Calculated properties

Crystal  Symmetry  Case  experiment  Functional  Remark  Result
Al₃PAs₂  Imm2  uniaxial [010] strain of +2%  -  PET-OMAD-S (machine-learned potential)  -  energy difference ΔE with respect to the unstrained lattice 2.679 meV/atom; uniaxial normal stress (compression negative) 1.944 GPa
LaBiAl₂O₆ (lanthanum bismuth aluminum oxide)  P4₂/mcm  pressure: 12 GPa  -  PBE+D3  -  calculated electronic band gap 3.07 eV
Ag3Pd3Sn2  Pmm2  -  -  PET-OMat-S (machine-learned potential)  -  formation energy per atom -0.25 eV/atom
KHgI₃ (potassium mercury iodide)  Pm3̄m  -  -  r²SCAN  -  density of states N(E) averaged over approximately EF ± 0.2 eV 0.226 states/eV per atom
InGa₂P₃ (indium gallium phosphide)  R3  pressure: 4.5 GPa  -  HSE06@PBE  -  calculated direct band gap 1.819 eV
AlGaBN₃  Cm  -  -  rev-vdW-DF2  -  electron band mass 0.62 mₑ
Pb₃S₂Se  I4/mmm  ε_biax = +0.8% in the (001) plane  -  SevenNet-l3i5 (machine-learned potential)  -  energy difference ΔE with respect to the unstrained lattice 1.296 meV/atom; half-trace of the in-plane stress tensor (compression negative) 0.920 GPa
calcite-type MnCO₃  -  +3% shear deformation between [0001] and [112̄0]  unstrained MnCO3 (calcite, R-3c): ordered moment = 5 μB (for Mn)  GGA-PBE  not the ground state  maximum site-projected spin moment 4.217 Bohr magnetons; energy difference ΔE with respect to the unstrained lattice 1.057 meV/atom; σ_shear 1.069 GPa